r2SCAN gives the (Cl(O)–Hf(Al)) defect complex in corundum (Al2O3) (in its lowest form at each charge) (remark: the pair may not be bound; not checked against measurements) a relaxation volume (charge +2, Fermi level at the valence band top) of 21.6 Å³, a relaxation volume (charge +2, Fermi level at the conduction band bottom) of 37.5 Å³, a slope of the formation energy with tensile biaxial strain in the (001) plane (charge +2, Fermi level at the valence band top) of -423 meV/%, a slope of the formation energy with tensile strain under uniaxial stress along [100] (charge +2, Fermi level at the valence band top, minimum over orientations) of -185 meV/% and a slope of the formation energy with tensile strain under uniaxial stress along [100] (charge +2, Fermi level at the valence band top, maximum over orientations) of -130 meV/%.
r2SCAN gives the (As(N)–P(N)) defect complex in GaN (in its lowest form at each charge) (remark: not checked against measurements) a relaxation volume (charge +1, Fermi level at the valence band top) of 30.9 Å³, a relaxation volume (charge +1, Fermi level at the conduction band bottom) of 36.6 Å³, a slope of the formation energy with tensile biaxial strain in the (001) plane (charge +1, Fermi level at the valence band top) of -524 meV/%, a slope of the formation energy with tensile strain under uniaxial stress along [100] (charge +1, Fermi level at the valence band top, minimum over orientations) of -217 meV/% and a slope of the formation energy with tensile strain under uniaxial stress along [100] (charge +1, Fermi level at the valence band top, maximum over orientations) of -97 meV/%.
DD-r2SCAN gives Mg on Hf's site next to interstitial Li in monoclinic HfO2 in P21/c (in its lowest form at each charge) (remark: not checked against measurements) a relaxation volume (charge -1, Fermi level at the valence band top) of 2.9 Å³, a relaxation volume (charge -1, Fermi level at the conduction band bottom) of 1.7 Å³, a slope of the formation energy with tensile biaxial strain in the (001) plane (charge -1, Fermi level at the valence band top) of -12 meV/% and a slope of the formation energy with tensile strain under uniaxial stress along [100] (charge -1, Fermi level at the valence band top) of -69 meV/%.
r2SCAN predicts that the (Ti(Si)–H(i)) defect complex in 4H-SiC in P63mc, hexagonal (in its lowest form at each charge) (remark: not checked against measurements) has a relaxation volume (charge +1, Fermi level at the valence band top) of 9.7 Å³, a relaxation volume (charge +1, Fermi level at the conduction band bottom) of 10.1 Å³, a slope of the formation energy with tensile biaxial strain in the (001) plane (charge +1, Fermi level at the valence band top) of -340 meV/%, a slope of the formation energy with tensile strain under uniaxial stress along [100] (charge +1, Fermi level at the valence band top, minimum over orientations) of -138 meV/% and a slope of the formation energy with tensile strain under uniaxial stress along [100] (charge +1, Fermi level at the valence band top, maximum over orientations) of -135 meV/%.
HSE06 gives the (Sc(Zr)–H(i)) defect complex in m-ZrO2 (in its lowest form at each charge) (remark: not checked against measurements) a relaxation volume (charge 0) of -0.5 Å³, a slope of the formation energy with tensile biaxial strain in the (001) plane (charge 0) of -41 meV/% and a slope of the formation energy with tensile strain under uniaxial stress along [100] (charge 0) of -12 meV/%.